Calculated properties

According to rev-vdW-DF2, adsorbed CH3N(CH2)CH2 on Cu(111) has a d_min(C–Cu), adsorbate C to surface Cu of 2.14 Å and a maximum C–N bond distance in the adsorbate of 1.45 Å.